Computed values

Crystal, Symmetry, Case, Theory, Remark, Result
Mg16Ge16Sb31H, P2, -, HSEsol, -, average volume per atom 30.2 A^3/atom
Co5As, P4/mmm, -, r2SCAN, -, average volume per atom 12.9 A^3/atom
vacancy-ordered double perovskite SnCs2I6, -, -, r2SCAN+rVV10, -, net magnetization 0.00 Bohr magnetons per atom
Li8Mg, I4/mmm, (001) surface, r2SCAN, -, electron work function 3.07 eV
Y2BaS4, Pnma, -, r2SCAN+rVV10, -, ΔEf -2.51 eV/atom
Al3FeTa2, P63/mmc, -, r2SCAN, -, "Fermi velocity (RMS average) 3.33 10⁵ m/s; a-axis plasma energy ħω_p 2.57 eV; plasma frequency along the b axis 2.57 eV; ħω_p,c 2.67 eV"
Cu5Si2S7, Cc, -, r2SCAN, -, net magnetization 0.00 Bohr magnetons per atom
LaCaGe3, Fddd, -, r2SCAN, -, volumetric mass density 5.06 g cm⁻³; E_hull (compound itself excluded from the hull) 15 meV per atom; cohesion energy 4.28 eV/atom; Fermi-level density of states 0.04 per eV per atom
SnCoMnLi, F-43m, -, r2SCAN, -, net magnetization 0.00 Bohr magnetons per atom
Sn2HfO6, Pmn21, -, HSE06, -, net magnetization 0.00 Bohr magnetons per atom
IrSn7HfGa15O40, P1, -, r2SCANh, -, ΔEf -1.96 eV/atom
Mg2OS, Pmmn, -, r2SCAN, -, volumetric mass density 2.90 g cm⁻³; E_hull (compound itself excluded from the hull) 68 meV per atom; cohesion energy 4.56 eV/atom
WNbO5, C2/m, -, r2SCAN+U, -, shear modulus μ 50 GPa; E 137 GPa
ZnCu4AgO8, C2/m, "(100) facet, slab: large", r2SCAN, -, meta-GGA (r2SCAN) adsorption energy for *F 2.62 eV
Ga3Sr3Ge2SbO14, P321, -, G0W0 with spin-orbit coupling, -, calculated band gap Eg 5.89 eV
Ir3Os3W2, P21/m, -, PBEsol, -, shear modulus μ 231 GPa; E 578 GPa
Ge5O(AsO4)6, R-3, -, r2SCAN+rVV10, -, conduction-band density of states effective mass 0.48 m_e; valence-band DOS effective mass 6.41 m_e; minimum interband spacing to the next-higher band over near-edge electron states 1.62 eV; minimum directional electron effective mass 0.47 m_e; largest principal value of the conduction-band effective mass tensor 0.52 m_e; magnitude of the exchange splitting of the conduction band edge 0.00 eV
Ga5Os2Si, Cmm2, -, r2SCAN, -, average volume per atom 17.5 A^3/atom
Rh8Sr3O16, Pmm2, -, r2SCAN, the magnetic order is undecided, net magnetization 0.00 Bohr magnetons per atom
Zn3K2H8, Pc, -, HSE06, -, calculated band gap Eg 4.48 eV
Cd3SrGeS6, Cc, (11-1) facet, r2SCAN, -, specific surface energy 0.46 J/m²
Hf15N16, Im-3m, -, r2SCAN, -, volumetric mass density 13.12 g cm⁻³; E_hull (compound itself excluded from the hull) 27 meV per atom; cohesion energy 7.44 eV/atom; Fermi-level density of states 0.26 per eV per atom
W4Nb4GaCs3O24, P1, -, r2SCAN+U, -, bulk modulus B0 103 GPa
Na2S2O7, C2, (001) facet, r2SCAN, perhaps lowered by a distortion, specific surface energy 0.30 J/m²